* Ta2O5 in Cmmm: DFT (PBEsol) cell length a 3.839 Å, lattice parameter b 13.01 Å, c 3.860 Å
* Pt2NiZn in P4/mmm: DFT (PBEsol) cell length a 3.890 Å, c 3.525 Å
* YAu2Al3 in P6/mmm: r2SCAN meta-GGA cell length a 5.492 Å, c 4.260 Å
* Sn7Ge9 in P1, Al substituting for Ge (site 9 of 9), 1 in 18: r2SCAN meta-GGA cell length a 4.252 Å, lattice parameter b 7.452 Å, c 14.83 Å, average nearest-neighbor distance at the 4-coordinate dopant site 2.620 Å, lattice volume change on a per-atom basis 0.067 %